Computed values

H impurity at the Sigma 3 (111) symmetric tilt boundary about [1-10] in bcc W, A = 0.70 nm² per solute | r²SCAN (remark: this method missed its lab check) | E_seg at the most stable segregation site, relative to an interstitial site in bulk W (negative if bound): -1.18 eV